Computed values

bond scission of adsorbed CCHCH₂CO that gives CCHCHCO* and H* on ruthenium (0001) | optB88-vdW//rev-vdW-DF2 (remark: the same calculation in rev-vdW-DF2 missed its lab check) | activation barrier relative to the adsorbed reactant: 0.39 eV
SiF₃CH₃(a) → CH₃(a) + SiF₃(a) on the Si-terminated (111) surface of TiSi₂ with the C54 structure | optB88-vdW//rev-vdW-DF2 (remark: the same calculation in rev-vdW-DF2 missed its lab check) | activation barrier relative to the adsorbed reactant: 1.65 eV | E_TS relative to the gas-phase reactant: 1.29 eV
dissociation of adsorbed C₂H₂ into 2 adsorbed CH on Rh(211) | rev-vdW-DF2 (remark: this method missed its lab check; a much lower path may exist) | activation barrier relative to the adsorbed reactant: 1.20 eV | E_TS relative to the gas-phase reactant: -1.95 eV
the reaction Al(CH3CH(CH2)CH3)3F* → Al(CH3CH(CH2)CH3)2F* + CH3CH(CH2)CH3* on Al-terminated RuAl(100) | optB88-vdW//rev-vdW-DF2 (remark: the same calculation in rev-vdW-DF2 missed its lab check; only an estimate, as no saddle converged) | activation barrier relative to the adsorbed reactant: 1.00 eV
H elimination from adsorbed cyclo[CH₂CH₂CH₂CHCH] to adsorbed cyclo[CH₂CH₂CHCHCH] plus adsorbed H on the Si-terminated TaSi₂(101̄2) surface | rev-vdW-DF2 (remark: this method missed its lab check) | activation barrier relative to the adsorbed reactant: 0.66 eV | E_TS relative to the gas-phase reactant: -0.37 eV
C2* → 2 C* on the Co/Si-terminated CoSi(100) surface | optB88-vdW//rev-vdW-DF2 (remark: the same calculation in rev-vdW-DF2 missed its lab check; the surface itself rearranges) | activation barrier relative to the adsorbed reactant: 2.10 eV
reaction cyclo[C(CH2CH3)(SiH)CHCHCHCH]* → cyclo[C(CH2CH3)(Si)CHCHCHCH]* + H* on Ni/Si-terminated NiSi(010) (axes b < a < c) | RPBE//rev-vdW-DF2 | activation barrier relative to the adsorbed reactant: 0.46 eV
Ta(NH₃)I₃(ads) → Ta(NH₃)I₂(ads) + I(ads) on ε-TaN(101̄1) (N termination) | rev-vdW-DF2 (remark: this method missed its lab check; the saddle has no imaginary mode on a rigid slab) | activation barrier relative to the adsorbed reactant: 0.04 eV
decomposition of adsorbed cyclo[CH(SiI)CHCHCHCH] to adsorbed cyclo[CH(Si)CHCHCHCH] and adsorbed I on Si-terminated RhSi(011) (MnP structure type, cell axes b < a < c) | r²SCAN+rVV10//rev-vdW-DF2 (remark: the same calculation in rev-vdW-DF2 missed its lab check; the saddle has no imaginary mode on a rigid slab) | activation barrier relative to the adsorbed reactant: 0.50 eV
bond scission of adsorbed CHCHCHCHC that gives CHCCHCHC* and H* on tungsten (110) | optB88-vdW//rev-vdW-DF2 (remark: the same calculation in rev-vdW-DF2 missed its lab check) | activation barrier relative to the adsorbed reactant: 0.37 eV
Al–ligand bond cleavage in Al(N(CH₃)₃)* to give Al* + N(CH₃)₃* on Ir(111) | optB88-vdW//rev-vdW-DF2 (remark: the same calculation in rev-vdW-DF2 missed its lab check) | activation barrier relative to the adsorbed reactant: 1.30 eV
the reaction cyclo[CH(SiCl2)CHCHCHCH]* → (Cp)* + SiCl2* on Si-terminated ZrSi2(021) (axes c < a < b) | RPBE//rev-vdW-DF2 | activation barrier relative to the adsorbed reactant: 0.39 eV
reaction Ti(N(CH3)2)3(Cp)* → Ti(cyclo[CCHCHCHCH])(N(CH3)2)3* + H* on Si-terminated TiSi(210) (axes b < c < a) | r²SCAN+rVV10//rev-vdW-DF2 (remark: the same calculation in rev-vdW-DF2 missed its lab check; the barrier may be too low, as DFT didn't follow the whole path) | activation barrier relative to the adsorbed reactant: 0.65 eV | E_TS relative to the gas-phase reactant: -0.62 eV
the reaction AlF* → Al* + F* on Al/Rh-terminated RhAl(110) | optB88-vdW//rev-vdW-DF2 (remark: the same calculation in rev-vdW-DF2 missed its lab check) | activation barrier relative to the adsorbed reactant: 1.50 eV | E_TS relative to the gas-phase reactant: -1.32 eV
bond-breaking step that turns adsorbed TiF₂ into adsorbed TiF plus fluorine adatom on Si/Ti-terminated Ti₅Si₃(0001) | r²SCAN+rVV10//rev-vdW-DF2 (remark: the same calculation in rev-vdW-DF2 missed its lab check; run without spin, with rev-vdW-DF2's change with spin added; the program warned about an electronic state) | activation barrier relative to the adsorbed reactant: 0.78 eV
reaction HfCpN* → HfN* + (Cp)* on Hf/N-terminated HfN(100) | RPBE//rev-vdW-DF2 (remark: the program warned about an electronic state; DFT didn't follow the whole path) | activation barrier relative to the adsorbed reactant: 1.25 eV
the reaction CH* → C* + H* on Mo(110) precovered with 10.7 O per nm², 1.12 nm² cell | RPBE//rev-vdW-DF2 (remark: the layer has a lower arrangement that the search missed; the layer rearranges into a higher form than its reference, and a lower one may exist) | activation barrier relative to the adsorbed reactant: 1.21 eV | ΔE_TS relative to the clean surface (gas-phase reference for both): 0.51 eV
reaction Pt(CH3C(O)CHC(CH2)O)(acac)* → Pt(acac)* + CH3C(O)CHC(CH2)O* on Si-terminated PtSi(011) (axes b < a < c), acac: acetylacetonate | r²SCAN+rVV10//rev-vdW-DF2 (remark: the same calculation in rev-vdW-DF2 missed its lab check; the barrier may be far too high, as the path may not begin at the reactant's lowest pose) | activation barrier relative to the adsorbed reactant: 0.52 eV
reaction BC* → B* + C* on Si-terminated tetragonal MoSi2(112) | rev-vdW-DF2 (remark: this method missed its lab check; the saddle has no imaginary mode on a rigid slab; the surface itself rearranges) | activation barrier relative to the adsorbed reactant: 1.83 eV
CH₃NH* → CH₃N* + H* on the Si-terminated tetragonal WSi₂(112) surface | RPBE//rev-vdW-DF2 (remark: the surface itself rearranges) | activation barrier relative to the adsorbed reactant: 1.91 eV
*N(CH₃)₃ → *CH₃N(CH₂)CH₃ + *H on Al₃Ta(110) (Al-terminated) | optB88-vdW//rev-vdW-DF2 (remark: the same calculation in rev-vdW-DF2 missed its lab check) | activation barrier relative to the adsorbed reactant: 1.57 eV | E_TS relative to the gas-phase reactant: 0.43 eV
the reaction SiOC(CH3)(CHC(CH3)(O))* → acac* + Si* on Si-terminated IrSi(011) (axes b < a < c), acac: acetylacetonate | r²SCAN+rVV10//rev-vdW-DF2 (remark: the same calculation in rev-vdW-DF2 missed its lab check) | activation barrier relative to the adsorbed reactant: 1.25 eV
splitting of surface-bound Ni(CH₂CHCH₂) into surface-bound Ni(CH₂CHCH) and H on the Al/Ni-terminated (110) face of NiAl already carrying 6.4 Al(CH₃) adsorbates per square nanometer, slab cell with a surface area of 0.94 nm² | optB88-vdW//rev-vdW-DF2 (remark: the same calculation in rev-vdW-DF2 missed its lab check on clean surfaces' barriers; the layer rearranges into a higher form than its reference, and a lower one may exist) | activation barrier relative to the adsorbed reactant: 1.27 eV | ΔE_TS relative to the clean surface (gas-phase reference for both): 0.17 eV
reaction Al(iPr-amd)(C2H5)* → Al(iPr-amd)* + C2H5* on Al-terminated θ-CuAl2(001), iPr-amd: N,N'-diisopropylacetamidinate | r²SCAN+rVV10//rev-vdW-DF2 (remark: the same calculation in rev-vdW-DF2 missed its lab check; the saddle has no imaginary mode on a rigid slab) | activation barrier relative to the adsorbed reactant: 0.59 eV
reaction Co(iPr-amd)2* → Co(CH3CH(CH2)NC(CH3)NCH(CH3)CH3)(iPr-amd)* + H* on Co(0001), iPr-amd: N,N'-diisopropylacetamidinate | r²SCAN+rVV10//rev-vdW-DF2 (remark: the same calculation in rev-vdW-DF2 missed its lab check; its magnetic state may differ from rev-vdW-DF2's; may be bound too weakly, as this method favours another spin) | activation barrier relative to the adsorbed reactant: 1.16 eV | E_TS relative to the gas-phase reactant: -1.95 eV
cleavage of the bond between Al and one N(CH₃)₂ ligand in Al(N(CH₃)₂)2(Me-amd)* yielding Al(N(CH₃)₂)(Me-amd)* and N(CH₃)₂* on the Al/Ir termination of IrAl(110), Me-amd: N,N'-dimethylacetamidinate | rev-vdW-DF2 (remark: this method missed its lab check) | activation barrier relative to the adsorbed reactant: 0.96 eV | E_TS relative to the gas-phase reactant: -1.88 eV
reaction AlH(Cp)* → Al(Cp)* + H* on Al-terminated γ-TiAl(110) | rev-vdW-DF2 (remark: this method missed its lab check) | activation barrier relative to the adsorbed reactant: 0.50 eV
the reaction COH* → OH* + C* on Si-terminated CoSi2(111) | rev-vdW-DF2 (remark: this method missed its lab check) | activation barrier relative to the adsorbed reactant: 0.96 eV
the reaction SiH3F* → SiH3* + F* on Ru/Si-terminated CsCl-type RuSi(110) | optB88-vdW//rev-vdW-DF2 (remark: the same calculation in rev-vdW-DF2 missed its lab check; it probably has a faster way to split) | activation barrier relative to the adsorbed reactant: 0.99 eV | E_TS relative to the gas-phase reactant: -0.49 eV
splitting of surface-bound ZnCl into adsorbed zinc and chlorine atoms on Cu(111) | rev-vdW-DF2 (remark: this method missed its lab check) | activation barrier relative to the adsorbed reactant: 0.24 eV
MoO* → Mo* + O* on Si-terminated Mo₃Si(110) | RPBE//rev-vdW-DF2 (remark: the saddle has no imaginary mode on a rigid slab) | activation barrier relative to the adsorbed reactant: 1.00 eV